DFT results

2H-silicon carbide (P63mc, No. 186) ((0001) in-plane biaxial strain of -0.75%) was studied in r²SCAN, where its energy relative to the unstrained cell equals 2.676 meV/atom and its mean in-plane stress, positive in tension equals -4.867 GPa. Ge7Si3 (R3m, No. 160) ((10-10) in-plane biaxial strain of -1.6%) was studied in GFN1-xTB (tight binding), where its energy relative to the unstrained cell equals 5.369 meV/atom and its mean in-plane stress, positive in tension equals -2.306 GPa. rutile tin dioxide (P42/mnm, No. 136) (-1.5% strain applied along the [001] axis) was studied in GGA-PBEsol, where its energy relative to the unstrained cell equals 2.715 meV/atom and its uniaxial stress, positive in tension equals -4.644 GPa. Within GGA-PBEsol, SnPbSSe (R3m, No. 160) ((0001) in-plane biaxial strain of -2%) is found to have an energy relative to the unstrained cell of 5.525 meV/atom and a mean in-plane stress, positive in tension of -1.611 GPa. the scandium bismuth iron oxide ScBi2FeO6 (R3, No. 146) ((0001) in-plane biaxial strain of -0.5%) was studied in CHGNet 0.3.0 (machine-learned potential), where its energy relative to the unstrained cell equals 0.397 meV/atom and its mean in-plane stress, positive in tension equals -0.976 GPa. Within GGA-PBE, the copper indium gallium oxide Cu2InGaO4 (P-3m1, No. 164) ((0001) in-plane biaxial strain of -2.4%) is found to have an energy relative to the unstrained cell of 9.832 meV/atom and a mean in-plane stress, positive in tension of -5.142 GPa. Nb2AsP (Imm2) (+2% biaxial strain in the (001) plane, other dimensions held) was studied in RPBE, where its energy relative to the unstrained cell equals 16.99 meV/atom and its mean in-plane stress, positive in tension equals 7.455 GPa. Within r²SCAN, the lead lanthanum niobium oxide Pb2LaNbO6 (Pmm2, No. 25) (-3% strain applied along the [001] axis) is found to have an energy relative to the unstrained cell of 1.720 meV/atom and a uniaxial stress, positive in tension of -1.026 GPa. Within MEAM (force field), D019 trititanium aluminide ([0001], [1-100] shear strain component = +1.2%) is found to have an energy relative to the unstrained cell of 0.347 meV/atom and a shear stress of 0.545 GPa. GeSnO4 (P21/c, No. 14) ((001) in-plane biaxial strain of +1.6%) was studied in r²SCAN, where its energy relative to the unstrained cell equals 5.984 meV/atom and its mean in-plane stress, positive in tension equals 5.441 GPa. the Co-Pt-Cu compound CoPtCu6 (P-6m2, No. 187) (+1.5% biaxial (0001) strain at constant perpendicular cell length) was studied in MACE-MPA-0 (machine-learned potential), where its energy relative to the unstrained cell equals 5.803 meV/atom and its mean in-plane stress, positive in tension equals 4.754 GPa. hexagonal diamond silicon (P63/mmc, No. 194) (+0.5% strain applied along the [1-100] axis) was studied in PW91, where its energy relative to the unstrained cell equals 0.253 meV/atom and its uniaxial stress, positive in tension equals 0.822 GPa.